Calculated properties

Task: estimate the ωB97M-V//ωB97X-D3(BJ) result for the gas-phase dissociative ionization e⁻ + Mo(acac)3 → Mo(acac)2 + acac⁺ (rearranged) + 2 e⁻ (acac: acetylacetonato) (remark: not checked against measurements).
Answer: 0 K thermochemical threshold energy 12.37 eV

Task: estimate the harmonic transition-state theory on r²SCAN+rVV10//rev-vdW-DF2 result for splitting of Co(PF₃)₂* into Co(PF₃)* + PF₃* on the mixed cobalt/silicon-terminated CoSi₂(110) surface (remark: the same calculation in rev-vdW-DF2 missed its lab check on barriers).
Answer: log10 of the forward rate constant in s⁻¹ at 200 °C 8.2, log10 of the forward rate constant in s⁻¹ at 300 °C 9.0, log10 of the forward rate constant in s⁻¹ at 400 °C 9.6 and log10(k_rev/s⁻¹) at 300 °C, per site at unit coverages -7.2

Task: estimate the r²SCAN + T-matrix and Boltzmann transport result for Ni on C's site in C in Fd-3m (charge +2, no free-carrier scattering, 1e20 defects/cm³) (remark: this method missed its lab check on dopants that give free carriers).
Answer: mean inverse phonon lifetime at 4 THz from defect-induced force-constant changes alone 0.27 ns⁻¹, mean inverse phonon lifetime at 6 THz from defect-induced force-constant changes alone 1.5 ns⁻¹, mean inverse phonon lifetime at 8 THz from defect-induced force-constant changes alone 5.6 ns⁻¹, mean inverse phonon lifetime at 12 THz from defect-induced force-constant changes alone 150 ns⁻¹, mean inverse phonon lifetime at 16 THz from defect-induced force-constant changes alone 120 ns⁻¹ and mean inverse phonon lifetime at 24 THz from defect-induced force-constant changes alone 100 ns⁻¹

Task: estimate the HSE result for a W-for-Ga substitution in beta-gallia in #12 (on the octahedral Ga site, q = +2, 1 unpaired e⁻).
Answer: d(W–O) for the 5th–6th nearest O atoms 2.07 Å and bond-stretching force constant k between W and its 5th through 6th closest O atoms 5.4 eV/Å²